Simulation summary

1. KIn2PuCl6 (space group R3, No. 146): r2SCAN+rVV10 sizes of spin moments (with spin-orbit coupling, Pu) 4.53 μB
2. Ba2MgSbAs (space group Cmc2_1, No. 36): r2SCAN + SOC valence spin splitting 0.00 meV, valence spin splitting coefficient α 0.22 eV Å, conduction spin splitting 0.00 meV, conduction spin splitting coefficient α 0.06 eV Å
3. EuFe2Cl8 (space group P2/c, No. 13): r2SCAN+U+rVV10 shifted to the HSE06 gap refractive index at 589 nm (along b) 1.19, refractive index at 589 nm (along c) 1.08, refractive index at 589 nm (along a) 1.75
4. Y2TiRh4P3 (space group P-4m2, No. 115): DFT-r2SCAN colour CIELAB (L*) 75, colour CIELAB (a*) -3, colour CIELAB (b*) 1, colour CIELAB (C*) 3
5. KVBrCl4 (space group C2/m): r2SCAN+U+rVV10 net moment 0.14 μB per atom
6. Cu2Cd3P10 (space group R3m, No. 160): DFT-HSE06 computed band gap 1.49 eV
7. Bi2O2IBr (space group P4mm, No. 99): r2SCAN+rVV10 electron density of states mass 0.49 m_e, effective density of conduction states at 300 K 8.7e+18 per cm³, distance to the next conduction band 0.65 eV, hole mass 0.81 m_e, hole density of states mass 3.4 m_e, effective density of valence states at 300 K 1.6e+20 per cm³
8. Ca3Sn5 (space group Cmcm, No. 63): DFT-r2SCAN energy of formation -0.55 eV per atom
9. Ni2Rh9Pt (space group P4/mmm, No. 123): DFT-r2SCAN plasma frequency 4.92 eV, rms Fermi velocity 3.35 ×10⁵ m/s, resistivity times mean free path 7.63 ×10⁻¹⁶ Ω m², lowest plasma frequency 3.74 eV, highest plasma frequency 5.41 eV, resistivity times mean free path along best axis 6.41 ×10⁻¹⁶ Ω m²
10. RbTlSiSe3 (space group C2/m, No. 12): r2SCAN+rVV10 nearest neighbours (Si–Se) 2.23 Å, nearest neighbours (Tl–Se) 3.04 Å, nearest neighbours (Rb–Se) 3.42 Å
11. CaMg3Ni8 (space group R3m): DFT-r2SCAN nearest neighbours (Ni–Ni) 2.39 Å, nearest neighbours (Mg–Ni) 2.74 Å, nearest neighbours (Ca–Ni) 2.84 Å
12. Al2AsP (space group I-42d, No. 122): r2SCAN shifted to the HSE06 gap refractive index at long wavelengths 2.76, electronic permittivity 7.64, refractive index at 589 nm 2.97, birefringence at long wavelengths 0.002, birefringence at 589 nm 0.002, onset of direct absorption at 1 per μm 3.58 eV